Calculated properties

We ran r2SCAN on near-interfacial V_O defect with one N atom added, a-Al₂O₃ on a-InGaZnO₄ (within non-crystalline Al₂O₃, 0.4 Å from interface no. 2) (remark: one site in one model; shallow levels aren't counted; includes a wider rearrangement of the stack; a more oxidized form may be more stable) and found that its stable charge state at the VBM of amorphous InGaZnO₄ is 5 e.
We ran r2SCAN on an O vacancy with added S near the interface of amorphous SiO2 on amorphous InGaZnO4 (0.3 Å into the amorphous SiO2 from interface 1) (remark: one site in one model; shallow levels aren't counted; includes a wider rearrangement of the stack; a charge that is stable in HSE06 wasn't tried in r2SCAN; its depth differs with its charge) and found that its stable charge state at the VBM of amorphous InGaZnO₄ is 2 e and its equilibrium charge state at EF = EC in a-InGaZnO₄ is 0.00 e.